First-principles data

compound & space group & case & functional & result \\
\hline
K$_{3}$Na$_{3}$Cu$_{6}$As$_{4}$ & Cm, No. 8 & -2.25% (001) biaxial strain, out-of-plane dimension fixed & DFT (PBEsol) & mean distance to the nearest neighbour 2.653 Å; shortest distance from Na to its first shell of neighbours 3.049 Å; longest distance from Na to its first shell of neighbours 3.730 Å \\
InS & - & two-dimensional (2D) nanosheet, in-plane uniaxial ε = +1.5%, ⊥ shortest lattice translation & DFT (PBEsol) & mean distance to the nearest neighbour 2.516 Å; height between the outermost atoms 5.132 Å; shortest distance from In to its first shell of neighbours 2.516 Å; longest distance from In to its first shell of neighbours 2.771 Å; transverse strain in the plane -0.427 % \\
Sb$_{2}$SeTe$_{2}$ & - & two-dimensional (2D) nanosheet, uniaxial strain of +1% parallel to the shortest primitive vector, no Poisson relaxation & DFT (PBEsol) & mean distance to the nearest neighbour 2.935 Å; height between the outermost atoms 7.187 Å; shortest distance from Sb to its first shell of neighbours 2.799 Å; longest distance from Sb to its first shell of neighbours 3.137 Å \\
Na$_{3}$Bi$_{2}$PS$_{6}$ & P-3m1, No. 164 & in the unit cell of Cu$_{3}$Bi$_{2}$PS$_{6}$ & DFT (PBE) & mean distance to the nearest neighbour 2.618 Å; mean distance from the Na site to its 6 nearest neighbours 2.650 Å \\
PbHfO$_{3}$ & Pm-3m, No. 221 & in the unit cell of PbTiO$_{3}$ & DFT (PBEsol) & mean distance to the nearest neighbour 2.123 Å; mean distance from the Hf site to its 6 nearest neighbours 1.961 Å \\
Sn$_{4}$S$_{7}$Se & Pm, No. 6 & ε = +3% along [100], all other strain components zero & PBE+D3(BJ) & mean distance to the nearest neighbour 2.600 Å; shortest distance from Sn to its first shell of neighbours 2.589 Å; longest distance from Sn to its first shell of neighbours 2.730 Å \\
ThHf$_{2}$O$_{6}$ & C2/c, No. 15 & in the unit cell of ThTi$_{2}$O$_{6}$ & r2SCAN meta-GGA & mean distance to the nearest neighbour 2.018 Å; mean distance from the Hf site to its 6 nearest neighbours 2.035 Å \\
spinel LiTi$_{2}$O$_{4}$ & - & +1.5% (001) biaxial strain, out-of-plane dimension fixed & DFT (PBEsol) & mean distance to the nearest neighbour 2.003 Å; shortest distance from Li to its first shell of neighbours 2.022 Å; longest distance from Li to its first shell of neighbours 2.022 Å \\
Pb$_{2}$TiZrO$_{6}$ & P4/mmm, No. 123 & in the unit cell of Pb$_{2}$HfZrO$_{6}$ & DFT (PBEsol) & mean distance to the nearest neighbour 2.179 Å; mean distance from the Ti site to its 6 nearest neighbours 2.024 Å \\
Na$_{3}$As & Fm-3m, No. 225 & ε = -1.5% along [110], all other strain components zero & DFT (PBEsol) & mean distance to the nearest neighbour 3.030 Å; shortest distance from As to its first shell of neighbours 3.028 Å; longest distance from As to its first shell of neighbours 3.067 Å \\
RuNiPt$_{2}$ & P4/mmm, No. 123 & in the unit cell of RuNiCu$_{2}$ & DFT (PBEsol) & mean distance to the nearest neighbour 2.509 Å; mean distance from the Pt site to its 12 nearest neighbours 2.556 Å \\
WMo$_{3}$S$_{4}$Se$_{4}$ & P3m1, No. 156 & +2% (0001) biaxial strain, out-of-plane dimension fixed & r2SCAN+D3(BJ) & mean distance to the nearest neighbour 2.472 Å; shortest distance from Mo to its first shell of neighbours 2.425 Å; longest distance from Mo to its first shell of neighbours 2.534 Å \\
CaBaH4 & P-6m2 & on the lattice of CaPbH4 & DFT-LDA & mean distance to the nearest neighbour 2.238 Å; mean distance from the Ba site to its 3 nearest neighbours 2.217 Å \\
In & I4/mmm, No. 139 & +3.6% (001) biaxial strain, out-of-plane dimension fixed & DFT (PBE) & mean distance to the nearest neighbour 3.425 Å \\
Ge3Si & Cm & +4.5% shear strain between [001] and [010] & DFT (PBE) & mean distance to the nearest neighbour 2.427 Å; shortest distance from Si to its first shell of neighbours 2.382 Å; longest distance from Si to its first shell of neighbours 2.465 Å \\
AuCuMg₂Si₂ & F222, #22 & same cell size and shape as AuCuZn₂Si₂ & DFT (PBEsol) & mean distance to the nearest neighbour 2.549 Å; mean distance from the Mg site to its 13 nearest neighbours 2.865 Å \\
Zr$_{2}$CN & R-3m, No. 166 & +1% (0001) biaxial strain, out-of-plane dimension fixed & DFT (PBEsol) & mean distance to the nearest neighbour 2.321 Å; shortest distance from N to its first shell of neighbours 2.329 Å; longest distance from N to its first shell of neighbours 2.329 Å \\
Mg2CdZn3O6 & Cm & +1% biaxial strain in the (001) plane, other dimensions held & DFT (PBEsol) & mean distance to the nearest neighbour 1.992 Å; shortest distance from Cd to its first shell of neighbours 2.154 Å; longest distance from Cd to its first shell of neighbours 2.176 Å \\
Hf$_{3}$Au$_{4}$ & R-3, No. 148 & in the unit cell of Th$_{3}$Au$_{4}$ & r2SCAN meta-GGA & mean distance to the nearest neighbour 2.836 Å; mean distance from the Hf site to its 10 nearest neighbours 3.262 Å \\
GeSb$_{2}$SeTe$_{3}$ & - & two-dimensional (2D) nanosheet, ε$_{biax}$ = +1% in plane & DFT (PBEsol) & mean distance to the nearest neighbour 2.892 Å; height between the outermost atoms 10.72 Å; shortest distance from Sb to its first shell of neighbours 2.760 Å; longest distance from Sb to its first shell of neighbours 3.132 Å \\
KI$_{3}$ & I4/mmm, No. 139 & in the unit cell of RbI$_{3}$ & DFT (PBEsol) & mean distance to the nearest neighbour 3.350 Å; mean distance from the K site to its 4 nearest neighbours 3.350 Å \\
PbSi$_{4}$C$_{3}$Ge$_{2}$ & I-4m2, No. 119 & in the unit cell of SnSi$_{4}$C$_{3}$Ge$_{2}$ & DFT (PBEsol) & mean distance to the nearest neighbour 2.059 Å; mean distance from the Pb site to its 4 nearest neighbours 2.257 Å \\
SnGeBi4Se8 & - & sheet, +0.5% biaxial strain in its plane & r2SCAN meta-GGA & mean distance to the nearest neighbour 2.830 Å; height between the outermost atoms 10.88 Å; shortest distance from Sn to its first shell of neighbours 2.786 Å; longest distance from Sn to its first shell of neighbours 2.820 Å \\
MoNbSeTe$_{3}$ & P3m1, No. 156 & in the unit cell of MoVSeTe$_{3}$ & rev-vdW-DF2 & mean distance to the nearest neighbour 2.691 Å; mean distance from the Nb site to its 6 nearest neighbours 2.694 Å \\
Bi$_{3}$AsSeTe$_{5}$ & Cm, No. 8 & in the unit cell of Bi$_{3}$SbSeTe$_{5}$ & r2SCAN meta-GGA & mean distance to the nearest neighbour 2.944 Å; mean distance from the As site to its 6 nearest neighbours 3.022 Å \\
BSb$_{3}$As$_{4}$ & Amm2, No. 38 & in the unit cell of BAl$_{3}$As$_{4}$ & DFT (PBEsol) & mean distance to the nearest neighbour 2.320 Å; mean distance from the Sb site to its 4 nearest neighbours 2.667 Å \\
Ge$_{2}$N$_{2}$O & Cc, No. 9 & ε = +1% along [010], all other strain components zero & DFT (PBEsol) & mean distance to the nearest neighbour 1.816 Å; shortest distance from Ge to its first shell of neighbours 1.796 Å; longest distance from Ge to its first shell of neighbours 1.862 Å \\
ScGa3O6 & R3 & on the lattice of AlGa3O6 & DFT (PBE) & mean distance to the nearest neighbour 1.916 Å; mean distance from the Sc site to its 6 nearest neighbours 2.078 Å \\
HfW$_{2}$TiSi$_{8}$ & Amm2, No. 38 & in the unit cell of HfZr$_{2}$TiSi$_{8}$ & DFT (PBEsol) & mean distance to the nearest neighbour 2.542 Å; mean distance from the W site to its 10 nearest neighbours 2.724 Å \\
NaScSe$_{2}$O$_{6}$ & Pnma, No. 62 & shear strain of +2.25% between the [010] and [100] directions & r2SCAN meta-GGA & mean distance to the nearest neighbour 1.813 Å; shortest distance from Se to its first shell of neighbours 1.698 Å; longest distance from Se to its first shell of neighbours 1.717 Å \\
SnMoS$_{4}$ & P-6m2, No. 187 & in the unit cell of SnMoSe$_{4}$ & rVV10 & mean distance to the nearest neighbour 2.597 Å; mean distance from the S site to its 3 nearest neighbours 2.597 Å \\
InGaAlSb$_{3}$ & Imm2, No. 44 & +2% (100) biaxial strain, out-of-plane dimension fixed & DFT (PBEsol) & mean distance to the nearest neighbour 2.726 Å; shortest distance from Al to its first shell of neighbours 2.711 Å; longest distance from Al to its first shell of neighbours 2.719 Å \\